formula  case  method  remark  result
gas-phase ligand exchange Cu(acac)2 + SiH(CH3)3 → CuH(acac) + Si(CH3)3(OC(CH3)(CHC(CH3)(O)))  acac: acetylacetonate  PBE0-D3(BJ)//ωB97X-D3(BJ)  not checked against measurements; the saddle lies below the separated products  Δ‡H at 298 K (doublet PES, referenced to separated reactants) 90.3 kJ/mol
vapor-phase ligand metathesis of TiHBr3 with SiH4 giving TiH2Br2 and SiH3Br  -  PBE0-D3(BJ)//ωB97X-D3(BJ)  not checked against measurements; the saddle lies below the separated products  298 K activation enthalpy for the singlet channel measured from the separated-reactant asymptote 78.0 kJ/mol
protolytic cleavage of a ligand from RhF6 by CH3C(O)OH yielding Rh(CH3C(O)O)F5 and HF in the gas phase  -  PW6B95-D3(BJ)//ωB97X-D3(BJ)  the same calculation in ωB97M-V missed its lab check on activation energies  298 K activation enthalpy along the spin-quartet route from the free reactants -12.7 kJ/mol
protonolysis reaction MoO(CH3O)2Cl2(g) + CH3OH(g) → MoO(CH3O)3Cl(g) + HCl(g)  -  r2SCAN-D4//ωB97X-D3(BJ)  the same calculation in ωB97M-V missed its lab check on activation energies; the saddle lies below the separated products  298 K activation enthalpy for the singlet channel measured from the separated-reactant asymptote -14.5 kJ/mol
vapor-phase ligand metathesis of In(CH3)3 with SiCl(CH3)3 giving In(CH3)2Cl and Si(CH3)4  -  r2SCAN-D4//ωB97X-D3(BJ)  not checked against measurements  298 K activation enthalpy for the singlet channel measured from the separated-reactant asymptote 118.0 kJ/mol
protonolysis reaction SiH(CH3)2(OCH3)(g) + CH3OH(g) → SiH(CH3)(OCH3)2(g) + CH4(g)  -  PW6B95-D3(BJ)//ωB97X-D3(BJ)  the same calculation in ωB97M-V missed its lab check on activation energies  298 K activation enthalpy for the singlet channel measured from the separated-reactant asymptote 151.9 kJ/mol
the gas-phase protolysis TaF5 + HBr → TaBrF4 + HF  -  PW6B95-D3(BJ)//ωB97X-D3(BJ)  the same calculation in ωB97M-V missed its lab check on activation energies; the saddle lies below the separated products  298 K activation enthalpy for the singlet channel measured from the separated-reactant asymptote 22.1 kJ/mol
the gas-phase protolysis InCl3 + CH3C(O)OH → In(CH3C(O)O)Cl2 + HCl  -  PW6B95-D3(BJ)//ωB97X-D3(BJ)  the same calculation in ωB97M-V missed its lab check on activation energies  298 K activation enthalpy for the singlet channel measured from the separated-reactant asymptote -5.3 kJ/mol
oxidative addition MoBr4(g) + H2O(g) → MoH(OH)Br4(g)  -  PW6B95-D3(BJ)//ωB97X-D3(BJ)  the same calculation in ωB97M-V missed its lab check on activation energies; a lower saddle may exist  298 K activation enthalpy for the singlet channel measured from the separated-reactant asymptote 202.1 kJ/mol
gas-phase reaction between CoH(PF3)4 and atomic Cl yielding Co(PF3)4 and HCl by abstraction  -  ωB97M-V//ωB97X-D3(BJ) (ωB97X-V for some structures)  this method missed its lab check on activation energies  Δ‡H at 298 K (doublet PES, referenced to separated reactants) -87.9 kJ/mol
the gas-phase protolysis SiCl2F2 + HF → SiClF3 + HCl  -  PW6B95-D3(BJ)//ωB97X-D3(BJ)  the same calculation in ωB97M-V missed its lab check on activation energies  298 K activation enthalpy for the singlet channel measured from the separated-reactant asymptote 100.9 kJ/mol
gas-phase reaction CoCp(CO) + Si(OOH)(OSiH3)3 → CoH(OOSi(OSiH3)3)Cp(CO)  second reactant: a molecular model of a hydroperoxide; surface modeled: silica  PW6B95-D3(BJ)//ωB97X-D3(BJ)  not checked against measurements  298 K activation enthalpy for the singlet channel measured from the separated-reactant asymptote 66.1 kJ/mol
protonolysis reaction Si(CH3)(OH)3(g) + H2O(g) → Si(OH)4(g) + CH4(g)  -  PBE0-D3(BJ)//ωB97X-D3(BJ)  the same calculation in ωB97M-V missed its lab check on activation energies  298 K activation enthalpy for the singlet channel measured from the separated-reactant asymptote 144.5 kJ/mol
vapor-phase ligand metathesis of SiBr4 with BCl3 giving SiBr3Cl and BBrCl2  -  PW6B95-D3(BJ)//ωB97X-D3(BJ)  not checked against measurements  298 K activation enthalpy for the singlet channel measured from the separated-reactant asymptote 133.2 kJ/mol
gas-phase abstraction Ru(cymene)(tmm) + CH3 → Ru(cyclo[C(CH(CH3)2)CHCHC(CH2)CHCH])(tmm) + CH4  cymene: p-cymene, tmm: trimethylenemethane  PW6B95-D3(BJ)//ωB97X-D3(BJ)  the same calculation in ωB97M-V missed its lab check on activation energies  Δ‡H at 298 K (doublet PES, referenced to separated reactants) 34.5 kJ/mol
the gas-phase protolysis TiH(CH3)Cp2 + H2 → TiH2Cp2 + CH4  -  ωB97M-V//ωB97X-D3(BJ)  this method missed its lab check on activation energies; part of the path wasn't followed, so the barrier may be higher  298 K activation enthalpy for the singlet channel measured from the separated-reactant asymptote 43.7 kJ/mol
the gas-phase protolysis BBr3 + PH3 → BBr2PH2 + HBr  -  CCSD(T)//ωB97X-D3(BJ)  the same calculation in ωB97M-V missed its lab check on activation energies; its basis overbinds saddles with such heavy atoms, so the barrier is probably too low  298 K activation enthalpy for the singlet channel measured from the separated-reactant asymptote 111.6 kJ/mol
gas-phase reaction between Ga(C2H5)3 and atomic F yielding Ga(CH3CH)(C2H5)2 and HF by abstraction  -  PW6B95-D3(BJ)//ωB97X-D3(BJ)  the same calculation in ωB97M-V missed its lab check on activation energies; the saddle lies below the separated products  Δ‡H at 298 K (doublet PES, referenced to separated reactants) -187.4 kJ/mol
protonolysis reaction SiCl(OH)3(g) + H2O(g) → Si(OH)4(g) + HCl(g)  -  PW6B95-D3(BJ)//ωB97X-D3(BJ)  the same calculation in ωB97M-V missed its lab check on activation energies; part of the path wasn't followed, so the barrier may be higher  298 K activation enthalpy for the singlet channel measured from the separated-reactant asymptote 46.7 kJ/mol
gas-phase protolysis Pt(CH3)3Cp + HI → Pt(CH3)3I + CpH  -  PW6B95-D3(BJ)//ωB97X-D3(BJ)  the same calculation in ωB97M-V missed its lab check on activation energies  298 K activation enthalpy for the singlet channel measured from the separated-reactant asymptote 65.8 kJ/mol
the gas-phase protolysis ReF6 + CH3OH → Re(CH3O)F5 + HF  -  PBE0-D3(BJ)//ωB97X-D3(BJ)  the same calculation in ωB97M-V missed its lab check on activation energies; strong spin-orbit coupling is left out  Δ‡H at 298 K (doublet PES, referenced to separated reactants) 33.0 kJ/mol
gas-phase ligand exchange MoHCp(CO)3 + Zn(C2H5)2 → Mo(C2H5)Cp(CO)3 + ZnH(C2H5)  -  r2SCAN-D4//ωB97X-D3(BJ)  not checked against measurements; a lower saddle may exist  298 K activation enthalpy for the singlet channel measured from the separated-reactant asymptote 162.0 kJ/mol
gas-phase protolysis TaH3Cp2 + CH3CH2OH → TaH2(CH3CH2O)Cp2 + H2  -  r2SCAN-D4//ωB97X-D3(BJ)  the same calculation in ωB97M-V missed its lab check on activation energies  298 K activation enthalpy for the singlet channel measured from the separated-reactant asymptote 106.5 kJ/mol
protonolysis reaction SiH(OCH3)3(g) + H2(g) → SiH2(OCH3)2(g) + CH3OH(g)  -  PBE0-D3(BJ)//ωB97X-D3(BJ)  the same calculation in ωB97M-V missed its lab check on activation energies  298 K activation enthalpy for the singlet channel measured from the separated-reactant asymptote 200.1 kJ/mol